{"compound": "Ba2Ca2BiSbS", "space_group": "I4mm", "system": "(110) surface plane, a half layer of Ca termination above Ba2BiSbS, from the bulk band edges", "method": "HSE", "EA [eV]": 1.75}
{"compound": "Zn4P6ON12", "space_group": "I-43m", "system": "N_Zn", "method": "r2SCAN with HSE06 band edges", "unpaired-spin count for q = +2": 1, "unpaired-spin count for q = +1": 0.00, "unpaired-spin count for q = 0": 1, "unpaired-spin count for q = -1": 0.00, "unpaired-spin count for q = -2": 1, "unpaired-spin count for q = -3": 0.00}